DFT results

| Crystal | Method | E$_{c}$ − E$_{F}$ at the interface [eV] |
|---|---|---|
| Cu$_{3}$Au (111) in contact with rutile-type GeO$_{2}$ (100) | r2SCAN+rVV10 with HSE06 band edges | -0.27 |